Simulation summary

When Na2S (Fm-3m) is measured, the formation enthalpy is -89.8 kcal/mol, or -1.3 eV/atom (291 K). Na2S (R3m) was studied in r2SCAN+rVV10, where its formation energy per atom equals -1.22 eV atom⁻¹.
In the lab, Na2S2 (P-62m) shows a formation enthalpy of -94.9 kcal/mol (298 K). sodium disulfide (Pmm2) was studied in DFT (r2SCAN), where its formation energy per atom equals -0.88 eV atom⁻¹.
Fe1 N3 Tb2 (Immm) was studied in DFT (r2SCAN), where its formation energy per atom equals -1.41 eV atom⁻¹.
Within DFT (r2SCAN), MgZnMo2O8 (C2/m) is found to have a formation energy per atom of -2.23 eV atom⁻¹.